orthorhombic Nb3AlC (space group Cmcm, orthorhombic) | PBEsol+DMFT at 600 K with a fixed double counting, paramagnetic | band gap of the paramagnetic state from DMFT 0.0 eV | DMFT mass enhancement 1.10 | DMFT Sommerfeld coefficient C_el/T per formula unit 5.5 mJ/(mol K²) | largest equal-time local moment along one axis in DMFT 1.71 Bohr magnetons | largest PM-state long-lived site magnetic moment along one axis calculated with DMFT 0.10 Bohr magnetons
cubic NaBaTaTcO6 (space group F-43m, cubic), (110) facet | r2SCAN | ionization energy 4.91 eV
orthorhombic La2SnO5 (space group Pnma, orthorhombic) | r2SCAN+rVV10 | E_form -3.09 eV atom⁻¹
rhombohedral LiBa4LaIr2O12 (space group R-3m, rhombohedral) | HSE06 | theoretical bandgap energy 1.76 eV
cubic VMn3C (space group Pm-3m, cubic), j: 0.85, double counting: fixed, bands: r2scan, kelvin: 600 | r2SCAN+DMFT at 600 K with J = 0.85 eV and a fixed double counting | magnetic-ion contribution to the states at the poorer edge of the DMFT gap (0 if there is no gap or a wide band sets it) 0.00 %
orthorhombic U2SiO8·2H2O (space group Fddd, orthorhombic) | r2SCAN+rVV10 | volumetric mass density 5.21 g/cc | decomposition energy (negative if stable) 13 meV/atom | atomization energy per atom 5.65 eV atom⁻¹; vs measured: density = 5.088 g/cm³ (soddyite, from X-ray cell)
tetragonal Mg2FeZnGe2 (space group P4/nmm, tetragonal), double counting: fixed, bands: r2scan, kelvin: 600 | r2SCAN+DMFT at 600 K with a fixed double counting | magnetic-ion contribution to the states at the poorer edge of the DMFT gap (0 if there is no gap or a wide band sets it) 0.00 %
hexagonal ScRuAs (space group P-62m, hexagonal) | r2SCAN | volumetric mass density 7.57 g/cc | decomposition energy (negative if stable) -1 meV/atom | atomization energy per atom 5.46 eV atom⁻¹ | total DOS at the Fermi energy 0.31 per eV per atom
SrSn2O5 (space group Pbam) | r2SCAN+rVV10 | E_form -2.31 eV atom⁻¹
cubic Cs2CuSbCl6 | HSEsol | cell volume per atom 27.4 Å3/atom
monoclinic MgNb2RuSe6 (space group Pm, monoclinic) | r2SCAN+rVV10 | E_form -0.94 eV atom⁻¹
cubic LuNi3H (space group Pm-3m, cubic) | r2SCAN | volumetric mass density 10.65 g/cc | decomposition energy (negative if stable) 143 meV/atom | atomization energy per atom 4.40 eV atom⁻¹ | total DOS at the Fermi energy 0.22 per eV per atom
orthorhombic NiPdSi (space group Pnma, orthorhombic) | r2SCAN | shear modulus μ 66 GPa | Young's modulus E 178 GPa
cubic Laves phase LuCo2 | r2SCAN | site magnetic moment (max.) 1.51 Bohr magnetons | μ_0M_s 0.58 T | absolute DOS spin polarization at E_F 70 % | E(lowest non-FM order) − E(FM) 62 meV per magnetic atom
rhombohedral Ti5Mn2Pd3 (space group R-3m, rhombohedral), (11-26) facet | r2SCAN (remark: perhaps lowered by a distortion) | surface formation energy 1.78 J/m2
rhombohedral Ag2TaSbO6 (space group R3, rhombohedral) | r2SCAN+rVV10 | cell volume per atom 13.5 Å3/atom
monoclinic Fr3RbPt2BiSb3 (space group Pm, monoclinic) | r2SCAN+rVV10 | volumetric mass density 7.29 g/cc | decomposition energy (negative if stable) 3 meV/atom
HfNb2C3 (space group P63mc), no spin | r2SCAN | shear modulus μ 208 GPa | Young's modulus E 503 GPa
EuNi3N3 (space group C2/c) | r2SCAN | site magnetic moment (max.) 6.44 Bohr magnetons | μ_0M_s 0.00 T | absolute DOS spin polarization at E_F 0.00 % | E(lowest non-FM order) − E(FM) -4.1 meV per magnetic atom
trigonal Al3C2 (space group P-3m1, trigonal) | r2SCAN | cell volume per atom 11.9 Å3/atom
tetragonal Mn2RuP (space group P4/mmm, tetragonal), double counting: fixed, kelvin: 600 | r2SCAN+DMFT at 600 K with a fixed double counting | magnetic-ion contribution to the states at the poorer edge of the DMFT gap (0 if there is no gap or a wide band sets it) 0.00 %
monoclinic CoNi2P (space group C2, monoclinic) | r2SCAN+rVV10 (remark: the magnetic order is undecided) | site magnetic moment (max.) 1.81 Bohr magnetons | μ_0M_s 0.31 T | absolute DOS spin polarization at E_F 14 % | E(lowest non-FM order) − E(FM) 0.0 meV per magnetic atom
hexagonal FeAl2Si (space group P63/mmc, hexagonal), non-spin-polarized | r2SCAN | cell volume per atom 13.1 Å3/atom
BeCN2 (space group Pna21) | r2SCAN+rVV10 | volumetric mass density 3.33 g/cc | atomization energy per atom 5.83 eV atom⁻¹
monoclinic Sr4Y4Mn2Fe3Zr3O24 (space group Cc, monoclinic) | HSE06 | magnetization M 0.00 μB/atom
LiMnAs (space group F-43m) | UppASD on a fit to orders in HSE06 | Néel point adopted for the spin-dynamics calculation 169 K
rhombohedral FeVO3 (space group R-3, rhombohedral), start: HSE06 | spin-polarised G0W0 from HSE06 (with r2SCAN+U's spin-orbit coupling added) | QP band gap E_g (G0W0/HSE06, with SOC) 1.63 eV | exchange splitting of the conduction band minimum from G0W0 on top of HSE06 including spin-orbit coupling 1.92 eV | HSE06+G0W0+SOC energy of the lowest empty d level relative to the conduction band minimum 0.00 eV
orthorhombic Sc3Co4Pd2In2Sn (space group Immm, orthorhombic) | BEEF-vdW (remark: the magnetic order is undecided) | magnetization M 0.25 μB/atom
orthorhombic Ni14O13F2 (space group Immm, orthorhombic) | r2SCAN+U+rVV10 | site magnetic moment (max.) 1.67 Bohr magnetons | μ_0M_s 0.00 T | E(lowest non-FM order) − E(FM) -102 meV per magnetic atom
tetragonal Ba2Mn2ZnAs2Te2 (space group P-4m2, tetragonal) | r2SCAN+rVV10 | site magnetic moment (max.) 3.95 Bohr magnetons | μ_0M_s 0.00 T | E(lowest non-FM order) − E(FM) -436 meV per magnetic atom
orthorhombic Nb2MoZn6 (space group Cmc21, orthorhombic) | r2SCAN | cell volume per atom 14.3 Å3/atom
monoclinic Zr2Ti2VMn5Ni2 (space group Cm, monoclinic), double counting: fixed, bands: r2scan, kelvin: 600 | r2SCAN+DMFT at 600 K with a fixed double counting, paramagnetic | band gap of the paramagnetic state from DMFT 0.0 eV | largest PM-state long-lived site magnetic moment along one axis calculated with DMFT 1.31 Bohr magnetons | largest equal-time local moment along one axis in DMFT 2.43 Bohr magnetons